Relaxed structures from a DFT study of these cases:
- Mn in place of one Cu atom in the top plane of the Cu(100) surface
- Mn in place of one Cu atom 1.8 Å below the Cu(100) surface
- Mn in place of one Cu atom 3.6 Å below the Cu(100) surface
- Mn in place of one Cu atom 5.4 Å below the Cu(100) surface

They can include metastable forms, forms that only their symmetry keeps from distorting, and reference structures, such as a clean host or a free molecule. Many lattices were held, and may come from another functional. Learned potentials proposed many of the starting structures, and made any amorphous part.

A slab (62 Cu and 1 Mn atoms, net moment 4.6 μB), relaxed in rev-vdW-DF2 with the first 18 atoms held:
63
Lattice="7.6515 0 0 0 7.6515 0 0 0 24.3" pbc="T T F"
Cu 1.275 1.275 5.5
Cu 3.826 1.275 5.5
Cu 6.376 1.275 5.5
Cu 1.275 3.826 5.5
Cu 3.826 3.826 5.5
Cu 6.376 3.826 5.5
Cu 1.275 6.376 5.5
Cu 3.826 6.376 5.5
Cu 6.376 6.376 5.5
Cu 0 0 7.303
Cu 2.55 0 7.303
Cu 5.101 0 7.303
Cu 0 2.55 7.303
Cu 2.55 2.55 7.303
Cu 5.101 2.55 7.303
Cu 0 5.101 7.303
Cu 2.55 5.101 7.303
Cu 5.101 5.101 7.303
Cu 1.274 1.274 9.108
Cu 3.827 1.274 9.108
Cu 6.376 1.275 9.108
Cu 1.274 3.827 9.108
Cu 3.827 3.827 9.108
Cu 6.376 3.826 9.108
Cu 1.275 6.376 9.108
Cu 3.826 6.376 9.108
Cu 6.376 6.376 9.107
Cu 5.102 -0.001 10.914
Cu 7.651 -0.001 10.915
Cu 2.55 2.55 10.903
Cu 5.103 2.55 10.911
Cu 7.65 2.55 10.912
Cu -0.001 5.102 10.914
Cu 2.55 5.103 10.911
Cu 5.102 5.102 10.913
Cu 2.55 7.65 10.912
Cu 1.278 1.278 12.709
Cu 3.823 1.279 12.708
Cu 6.376 1.275 12.718
Cu 1.279 3.823 12.708
Cu 3.823 3.823 12.708
Cu 6.376 3.827 12.717
Cu 1.275 6.376 12.718
Cu 3.827 6.376 12.717
Cu 6.376 6.376 12.723
Cu 2.55 0.011 14.51
Cu 0.01 2.55 14.51
Cu 2.552 2.552 14.531
Cu 5.094 2.55 14.509
Cu 2.55 5.094 14.509
Cu 5.104 5.104 14.527
Cu 7.648 5.104 14.527
Cu 5.104 7.648 14.527
Cu 7.649 7.649 14.527
Cu 1.27 1.27 16.283
Cu 3.836 1.271 16.283
Cu 6.378 1.299 16.272
Cu 1.271 3.837 16.283
Cu 3.837 3.837 16.282
Cu 6.378 3.796 16.271
Cu 1.299 6.378 16.272
Cu 3.796 6.378 16.271
Mn 6.373 6.373 16.447

A slab (62 Cu and 1 Mn atoms, net moment 3.9 μB), relaxed in rev-vdW-DF2 with the first 18 atoms held:
63
Lattice="7.6515 0 0 0 7.6515 0 0 0 24.3" pbc="T T F"
Cu 1.275 1.275 5.5
Cu 3.826 1.275 5.5
Cu 6.376 1.275 5.5
Cu 1.275 3.826 5.5
Cu 3.826 3.826 5.5
Cu 6.376 3.826 5.5
Cu 1.275 6.376 5.5
Cu 3.826 6.376 5.5
Cu 6.376 6.376 5.5
Cu 0 0 7.303
Cu 2.55 0 7.303
Cu 5.101 0 7.303
Cu 0 2.55 7.303
Cu 2.55 2.55 7.303
Cu 5.101 2.55 7.303
Cu 0 5.101 7.303
Cu 2.55 5.101 7.303
Cu 5.101 5.101 7.303
Cu 1.275 1.275 9.112
Cu 3.826 1.276 9.112
Cu 6.376 1.275 9.112
Cu 1.276 3.826 9.112
Cu 3.826 3.826 9.104
Cu 6.375 3.826 9.112
Cu 1.275 6.377 9.112
Cu 3.826 6.376 9.112
Cu 6.376 6.377 9.112
Cu 0 0 10.922
Cu 2.552 0 10.922
Cu 5.1 0 10.922
Cu 0 2.552 10.922
Cu 2.552 2.553 10.915
Cu 5.099 2.553 10.915
Cu 0 5.1 10.922
Cu 2.552 5.099 10.915
Cu 5.099 5.099 10.915
Cu 1.283 1.283 12.728
Cu 3.826 1.279 12.731
Cu 6.368 1.283 12.728
Cu 1.279 3.826 12.731
Cu 3.826 3.826 12.726
Cu 6.373 3.826 12.731
Cu 1.283 6.369 12.728
Cu 3.826 6.373 12.731
Cu 6.369 6.369 12.727
Cu 2.557 0.001 14.547
Cu 5.094 0.001 14.547
Cu -0.001 2.558 14.547
Cu 2.551 2.552 14.546
Cu 5.1 2.552 14.546
Cu 0 5.095 14.547
Cu 2.552 5.101 14.546
Cu 5.1 5.101 14.546
Mn 0 0.001 14.572
Cu 1.284 1.286 16.331
Cu 3.825 1.278 16.305
Cu 6.367 1.285 16.331
Cu 1.276 3.827 16.305
Cu 3.825 3.827 16.305
Cu 6.374 3.827 16.305
Cu 1.285 6.368 16.331
Cu 3.826 6.376 16.305
Cu 6.367 6.368 16.331

A slab (62 Cu and 1 Mn atoms, net moment 3.8 μB), relaxed in rev-vdW-DF2 with the first 18 atoms held:
63
Lattice="7.6515 0 0 0 7.6515 0 0 0 24.3" pbc="T T F"
Cu 1.275 1.275 5.5
Cu 3.826 1.275 5.5
Cu 6.376 1.275 5.5
Cu 1.275 3.826 5.5
Cu 3.826 3.826 5.5
Cu 6.376 3.826 5.5
Cu 1.275 6.376 5.5
Cu 3.826 6.376 5.5
Cu 6.376 6.376 5.5
Cu 0 0 7.303
Cu 2.55 0 7.303
Cu 5.101 0 7.303
Cu 0 2.55 7.303
Cu 2.55 2.55 7.303
Cu 5.101 2.55 7.303
Cu 0 5.101 7.303
Cu 2.55 5.101 7.303
Cu 5.101 5.101 7.303
Cu 1.276 1.276 9.115
Cu 3.826 1.276 9.111
Cu 6.375 1.276 9.11
Cu 1.276 3.827 9.111
Cu 3.83 3.831 9.109
Cu 6.371 3.831 9.109
Cu 1.276 6.375 9.11
Cu 3.83 6.371 9.109
Cu 6.371 6.371 9.108
Cu 2.559 2.56 10.916
Cu 5.101 2.551 10.925
Cu 7.642 2.56 10.916
Cu 2.551 5.101 10.925
Cu 5.101 5.101 10.932
Cu 7.65 5.102 10.925
Cu 2.559 7.642 10.916
Cu 7.642 7.642 10.916
Cu 5.101 7.651 10.925
Mn 1.274 1.275 12.731
Cu 3.835 1.276 12.744
Cu 6.365 1.275 12.744
Cu 1.275 3.835 12.744
Cu 3.824 3.825 12.743
Cu 6.377 3.825 12.744
Cu 1.275 6.366 12.745
Cu 3.825 6.377 12.744
Cu 6.377 6.377 12.744
Cu 5.102 0 14.564
Cu 2.557 2.558 14.568
Cu 5.101 2.55 14.563
Cu 7.644 2.557 14.57
Cu 2.55 5.102 14.563
Cu 5.102 5.102 14.558
Cu 7.651 5.102 14.564
Cu 2.557 7.645 14.569
Cu 7.644 7.645 14.571
Cu 1.276 1.277 16.322
Cu 3.825 1.277 16.326
Cu 6.375 1.276 16.328
Cu 1.276 3.826 16.326
Cu 3.827 3.828 16.322
Cu 6.373 3.827 16.323
Cu 1.276 6.376 16.327
Cu 3.827 6.374 16.323
Cu 6.374 6.374 16.325

A slab (62 Cu and 1 Mn atoms, net moment 3.8 μB), relaxed in rev-vdW-DF2 with the first 18 atoms held:
63
Lattice="7.6515 0 0 0 7.6515 0 0 0 24.3" pbc="T T F"
Cu 1.275 1.275 5.5
Cu 3.826 1.275 5.5
Cu 6.376 1.275 5.5
Cu 1.275 3.826 5.5
Cu 3.826 3.826 5.5
Cu 6.376 3.826 5.5
Cu 1.275 6.376 5.5
Cu 3.826 6.376 5.5
Cu 6.376 6.376 5.5
Cu 0 0 7.303
Cu 2.55 0 7.303
Cu 5.101 0 7.303
Cu 0 2.55 7.303
Cu 2.55 2.55 7.303
Cu 5.101 2.55 7.303
Cu 0 5.101 7.303
Cu 2.55 5.101 7.303
Cu 5.101 5.101 7.303
Cu 1.284 1.284 9.109
Cu 3.826 1.278 9.116
Cu 6.368 1.284 9.109
Cu 1.277 3.826 9.116
Cu 3.826 3.826 9.116
Cu 6.374 3.826 9.116
Cu 1.284 6.368 9.109
Cu 3.826 6.374 9.116
Cu 6.368 6.368 9.109
Mn 0 0 10.935
Cu 2.559 0 10.934
Cu 5.093 0 10.934
Cu 0 2.559 10.934
Cu 2.551 2.552 10.933
Cu 5.1 2.552 10.933
Cu 0 5.093 10.934
Cu 2.551 5.1 10.933
Cu 5.1 5.1 10.933
Cu 3.825 3.826 12.75
Cu 1.285 1.285 12.757
Cu 3.825 1.279 12.75
Cu 6.366 1.285 12.757
Cu 1.278 3.826 12.75
Cu 6.373 3.826 12.75
Cu 1.285 6.367 12.757
Cu 3.826 6.373 12.75
Cu 6.366 6.367 12.757
Cu -0.001 0.001 14.555
Cu 2.553 0.001 14.563
Cu 5.098 0 14.564
Cu -0.001 2.554 14.564
Cu 2.554 2.554 14.569
Cu 5.097 2.554 14.569
Cu -0.001 5.099 14.563
Cu 2.554 5.098 14.568
Cu 5.097 5.098 14.569
Cu 1.275 1.276 16.317
Cu 3.825 1.278 16.321
Cu 6.376 1.275 16.317
Cu 1.277 3.827 16.321
Cu 3.825 3.827 16.337
Cu 6.374 3.827 16.321
Cu 1.274 6.377 16.317
Cu 3.825 6.375 16.321
Cu 6.376 6.377 16.317
